Calculated properties

Calculations on the band of the rock of CH3 bonded to C (the 3rd highest in wavenumber of 4 such; 2 modes per cell) at the reacting site after the step ZnEt2 → ZnEt* + Et* on Ru(0001) (clean) (cell area 1.0 nm²) with r2SCAN+rVV10 (remark: such values missed their lab check in r2SCAN+rVV10; the product may have lower forms) yield a harmonic wavenumber (intensity-weighted mean) of 994 cm-1 and a harmonic wavenumber with D in place of H of 752 cm-1.
Calculations on a free-standing (101) film of 6 cation layers cut from tetragonal (P42/nmc) Hf0.5Zr0.5O2 (indexed on a 3.6 × 3.6 × 5.2 Å cell, Hf and Zr in alternate planes, with 2 H2O taken up on each face, doped with 1 Sr for Hf and 1 O vacancy per 45 Å² cell, dopants in the second cation layer at the face with the higher vacuum level before doping) with LDA on r2SCAN+rVV10 geometries (remark: not checked against measurements; includes a lasting rearrangement of the host; sensitive to the arrangement of H) yield a change on doping in the vacuum-level step (face with the higher vacuum level before doping minus face with the lower vacuum level before doping) of -1.37 eV.
With HSE06 hybrid DFT, we obtain for a vanadium-on-Si substitution complexed with a Cl-on-C substitution in 4H-SiC (4H polytype, charge +2, spin 1, on the quasi-cubic site of C and the quasi-cubic site of Si, about C3v symmetry, nucleus: C with 4 Si at 1.93 to 1.96 Å and 1 V at 2.41 Å, 2.41 Å from the atom with the most spin) an isotropic ¹³C hyperfine coupling a of -3.48 MHz, an axial ¹³C hyperfine coupling b (A∥ = a + 2b) of 0.16 MHz, a net spin on the atom (in its Voronoi cell) of 0.020 electrons, a net s spin on the atom (in its PAW sphere) of -0.001 electrons and a net p spin on the atom (in its PAW sphere) of 0.006 electrons.
Calculations on an O atom (bonded to 3 In and 1 Ga; 3.16 Å from the defect) at an O vacancy (charge 0; the missing O was bonded to 1 In, 1 Ga and 1 Zn; nearest metals In at 1.8 Å, Ga at 2.0 Å, Zn at 2.2 Å, In at 3.3 Å and In at 3.5 Å) in a-In–Ga–Zn–O with cation ratio In:Ga:Zn = 2:3:1 with r2SCAN meta-GGA (remark: such values missed their lab check; a learned potential made the glass; includes a lasting rearrangement of the glass) yield a quadrupole coupling C_Q of ¹⁷O of 2.80 MHz and a field-gradient asymmetry η of 0.50.
Calculations on the band of the bend of OH bonded to Ga and Hf (mixed with the rock of CH3 bonded to C; the higher in wavenumber of 2 such; one mode per cell) at the reacting site after the step O-H* + GaEt3 → O-GaEt2* + C2H6 on hydroxylated m-HfO2(-111) with 2.3 terminal and 2.3 bridging OH groups per nm² (cell area 1.3 nm²) with r2SCAN+rVV10 (remark: such values missed their lab check in r2SCAN+rVV10; the product may have lower forms) yield a harmonic wavenumber of 952 cm-1 and a harmonic wavenumber with D in place of H of 709 cm-1.
Calculations on the bimolecular gas-phase exchange Ta(CH3)2Br3 + Al(CH3)3 → Ta(CH3)3Br2 + Al(CH3)2Br with PBE0-D3(BJ) on a saddle from the learned potential OrbMol-v2 (remark: not checked against measurements; DFT didn't confirm this saddle) yield a transition-state electronic energy relative to the separated reactants (singlet path, step 2 of 2) of -47.1 kJ/mol.
With r2SCAN+rVV10, we obtain for non-polar orthorhombic (Pbcn) Hf0.5Zr0.5O2 with N on 3.12% of the anion sites and F on 3.12% of the anion sites (zero stress, one Hf16Zr16O60N2F2 special quasirandom structure (SQS)) a mean Bader charge of Hf of 2.72 e, a mean Bader charge of Zr of 2.69 e, a mean Bader charge of O of -1.36 e, a mean Bader charge of F of -0.82 e and a mean Bader charge of N of -1.73 e.
With RPBE//rev-vdW-DF2, we obtain for RuCl2(CO)3* on Al-terminated RuAl(100) precovered with 14.9 Al*/nm² (surface cell area 1.61 nm²) (remark: the same calculation in rev-vdW-DF2 missed its lab check on clean surfaces; the surface itself rearranges; it may split as it lands; the layer is metastable) an adsorption energy (negative if bound) of -1.64 eV.
With transition-state theory on r2SCAN+rVV10 with PBEsol's prefactor, we obtain for Co/Rh(110) (single adatom) (remark: this method missed its lab check on barriers; the slab's magnetism may be an artefact; the prefactor is assumed, and may be tenfold off) a rate per path of exchange with a surface atom (25 °C) of 180 s⁻¹, a rate per path of exchange with a surface atom (100 °C) of 19000 s⁻¹, a rate per path of exchange with a surface atom (250 °C) of 3.9e+06 s⁻¹ and a rate per path of exchange with a surface atom (400 °C) of 7.4e+07 s⁻¹.
With r2SCAN meta-GGA, we obtain for S diffusion along the Σ3 (111)[1-10] symmetric tilt grain boundary in fcc Ir (remark: this method missed its lab check; the defect probably lies lower away from the boundary) a migration barrier of the S interstitial or interstitialcy (along [1-10]) of 1.45 eV and a migration barrier of the S interstitial or interstitialcy (along [11-2]) of 1.45 eV.
With RPBE//rev-vdW-DF2, we obtain for the dissociation step *CHCHCCHCHC → *CHCCHCHC + *CH on the (111) facet of Pt (remark: not checked against measurements) a reaction energy (each species adsorbed separately) of -0.15 eV.
Calculations on the reaction SiHCl3* → SiCl3* + H* on Si-terminated tetragonal MoSi2(112) precovered with 16.9 F per nm² (1.24 nm² cell) with harmonic transition-state theory on rev-vdW-DF2 (remark: this method missed its lab check on clean surfaces' barriers; the layer has a lower arrangement that the search missed; the surface itself rearranges; the layer rearranges into a higher form than its reference, and a lower one may exist; may include a further rebuilding of the surface; further bonds break past the saddle) yield a log10 of the reaction probability per collision from the gas (300 °C, if the layer doesn't block it) of -30.8.
With rev-vdW-DF2//r2SCAN+rVV10, we obtain for N2 on the fluorinated (111) surface of bixbyite In2O3 carrying 3.4 bridging F atoms per nm² (undissociated, 0.56 molecules/nm²) (remark: not checked against measurements) an adsorption energy (negative if bound) of -0.19 eV.
With r2SCAN+rVV10 on rev-vdW-DF2 geometries, we obtain for an ordered monolayer of the alcohol C8H18O (R-OH → RO* + ½ H2, R = octyl) on unmodified nickel (111) (4.81 molecules/nm², 1 per cell) (remark: this kind of calculation missed its lab check; such changes were mostly too negative) a change in work function on coating of -1.86 eV.
With r2SCAN meta-GGA, we obtain for polar orthorhombic (Pca21) ZrO2 with Y on 3.12% of the cation sites and H on 1.56% of the anion sites (σ = 0, one Zr31YO63H SQS supercell, coherent polarization reversal with polar/spacer layer exchange) (remark: not checked against measurements) a switching barrier of 43.4 meV per formula unit, an energy of the reversed state relative to the start, with the dopants left in place of 10.8 meV per formula unit and a spontaneous polarization (half the charge switched along c) of 50.0 μC/cm².
With r2SCAN+rVV10, we obtain for the etch step (*Ge)GeBr3 + H2O(g) → *GeH + GeBr3(OH)(g) (H2O breaking the last Ge-Ge back bond) on Ge(111):H (1 H per top Ge) (1.25 nm² surface cell) a Ge-O distance at the transition state (a bond that the reaction forms) of 1.95 Å, a Ge-H distance at the transition state (a bond that the reaction forms) of 2.05 Å, a O-H distance at the transition state (a bond that the reaction breaks) of 1.06 Å, a Ge-Ge distance at the transition state (a bond that the reaction breaks) of 3.63 Å and a lower bound on the transition state's imaginary frequency of 220 cm-1.